compound & system & method & remark & Arrhenius activation energy of the reaction from the adsorbed state at 250 °C [eV] & decadic logarithm of the rate coefficient in s⁻¹ for reaction out of the adsorbed state at 250 °C & lg(k_rev/s⁻¹), T = 250 °C & log10 of the reaction probability per surface collision at 250 °C \\
\hline
methylated a-SiO₂ slab modeling SiOCH, bearing 2.8 Si-CH₃ groups and 1.4 OH groups per nm² & reaction Mo(cht)(CO)3 → Mo(cht)(CO)2* + CO (Mo(cht)(CO)3 = tricarbonyl(cycloheptatriene)molybdenum), A = 1.45 nm², P = 10 Pa & transition-state theory on HSE06-D3(BJ)//r²SCAN+rVV10 & r2SCAN+rVV10 missed its lab check on sticking probabilities; one patch of a glass that a learned potential made; the slab may have a lower form; with estimated vibrations & 1.76 & -3.8 & 10.7 & -14.7 \\